| Compound | System | Theory | Quadrupole coupling eQVzz/h of ²⁷Al [MHz] | Net spin on the atom (in its Voronoi cell) [electrons] |
|---|---|---|---|---|
| wurtzite aluminum nitride | aluminum-site vacancy complexed with oxygen at the nitrogen position, charge 0, spin 1, about Cs symmetry, nucleus: Al with 4 N at 1.88 to 1.89 Å, 1.88 Å from the atom with the most spin, mean of 2 alike | PBEsol on HSE06 geometries | 2.63 | 0.005 |
| α-aluminum oxide | magnesium at the aluminum position, charge 0, spin 1/2, about C1 symmetry, nucleus: Al with 6 O at 1.83 to 2.05 Å, 2.05 Å from the atom with the most spin | DD-PBE0 on HSE06 geometries | 3.65 | -0.005 |